Calculations on zirconium titanate (P2/c, monoclinic) (biaxially strained by -1% in the (010) plane) with SevenNet-l3i5 (machine-learned potential) yield a strain-induced change in total energy of 2.628 meV per atom and an avg. in-plane stress (+ = tension) of -3.855 GPa.
With r2SCAN+D3(BJ), we obtain for PSF3 (Pmn21) (at 4 GPa) an orientationally averaged effective hole mass (harmonic average) of 1.495 m_0.
Calculations on 1T-Nb₂CS₂ (at p = 1.5 GPa) with rev-vdW-DF2 yield a N(E) within ~0.2 eV of EF of 0.282 states/eV per atom.
With mBJ, we obtain for TlKO (C2/m, monoclinic) (ε = -3.6% along [010], all other strain components zero) a CBM effective mass of 0.49 m_0.
Calculations on BiScPb₂O₆ (R3̄, rhombohedral) with WC yield a calculated min. direct gap of 1.613 eV.
With MACE-MPA-0 (machine-learned potential), we obtain for GaIn₄B₂Sb₇ (Imm2, orthorhombic) a B0 of 48 GPa.
With mBEEF, we obtain for BiMgSeS (R3m, rhombohedral) a N(E) within ~0.2 eV of EF of 0.313 states/eV per atom and an average electron speed at the Fermi level of 5.701 10⁵ m/s.
Calculations on cubic double perovskite barium zinc tungstate with vdW-DF3-opt2 yield a Poisson's ratio (Hill) of 0.310, a polycrystalline P-wave velocity of 5.368 km s⁻¹, a polycrystalline transverse sound velocity of 2.817 km s⁻¹ and a Debye temperature from elastic constants of 393.8 K.
With SCAN0, we obtain for C12H11Cl3CoN6 (P-1) a magnetization M of 0.09 μ_B/atom.
Calculations on Co4PtNi4 (I4/mmm) (+2.4% uniaxial strain along [100]) with r2SCAN meta-GGA yield a magnetization M of 1.19 μ_B/atom.
Calculations on LiNaK₄B₂P₄ (Cm, monoclinic) with r2SCAN meta-GGA yield a volume per atom of 25.8 Å³ per atom.
Calculations on Cr₂Ti₂C₃ (R3̄m, rhombohedral) with PET-OMat-S (machine-learned potential) yield a volume per atom of 10.4 Å³ per atom.